the gas-phase ion-pair formation e⁻ + BMe2(dmp) → BMe2⁻ + dmp⁺ (rearranged) + e⁻ (dmp: 3-dimethylaminopropyl) was studied in PBE0-D3(BJ)//ωB97X-D3(BJ) (remark: not checked against measurements), where its reaction threshold energy from thermochemistry at 0 K equals 9.89 eV.
Within HSE06, the hydrogen interstitial in Zn2SnO4 (dizinc stannate) (space group P4_122, tetragonal) (Δμ_i = 0 for all elements, relative to the elemental phases) (remark: a lower state may be missing; not checked against measurements) is found to have an energy of defect formation with the Fermi level at the gap centre of -0.87 eV, a favoured charge state with the Fermi energy at the middle of the band gap of 1 e and a formation energy at the VBM for charge state +1 of -2.52 eV.